DFT results

SrInAlSe4 (P4/nbm) was studied in r2SCAN+rVV10, where its bulk modulus B$_0$ equals 34 GPa.

Within r2SCAN+rVV10, LaIn$_3$I$_6$ (lanthanum indium iodide) (No. 14) is found to have a heat of formation of -1.0 eV/atom.

Within r²SCAN, the (20-1) surface of Hf4CuSi4 (C2/m) is found to have a WF of 4.3 eV.

Within r²SCAN, a neutral oxygen vacancy in Bi$_2$NiMnO$_6$ (bismuth nickel manganese oxide) (No. 14) is found to have a change in total supercell magnetisation on introducing a vacancy of 0.00 μB.